Simulation summary

alpha-Al2O3 (space group R-3c), Co on Al's site, charge -2, spin 1, about C3 symmetry, nucleus: Co with 6 O at 2.04 to 2.18 Å, part of the defect and with the most spin by HSE06 (remark: transition-metal guests' couplings missed their lab check; the orbital term is left out, and may be large) => smallest-magnitude principal value of the ⁵⁹Co hyperfine tensor -179 MHz, ⁵⁹Co HFC principal value Aii of intermediate magnitude -179 MHz, largest-magnitude ⁵⁹Co principal HFCC Aii -192 MHz, core-polarization contribution to the isotropic hyperfine coupling of ⁵⁹Co -234 MHz